First-principles data

PBEsol on r2SCAN+rVV10 geometries gives a vacuum-separated Hf0.5Zr0.5O2 (100) slab containing 6 cation planes and constructed from the non-centrosymmetric orthorhombic structure (space group Pca2_1) (polar axis c, Hf and Zr in alternate planes, 1×2 cell, bare, doped with 1 Ge for Hf per 51 Å² cell, dopants in the second cation layer at the face with the lower vacuum level before doping) (remark: the same calculation in r2SCAN+rVV10 missed its lab check; includes the doped film's leaving its phase with the dopants in the middle) a segregation energy from the film's middle (negative if favorable) of -0.030 eV per Ge.

r2SCAN on r2SCAN+rVV10 geometries gives a free-standing (100) film of 6 cation layers cut from polar orthorhombic (Pca21) ZrO2 (polar axis c, 1×2 cell, bare, doped with 1 Ge for Zr per 51 Å² cell, dopants in the outermost cation layer) (remark: the same calculation in r2SCAN+rVV10 missed its lab check; includes the doped film's leaving its phase with the dopants in the middle) a segregation energy from the film's middle (negative if favorable) of -0.244 eV per Ge.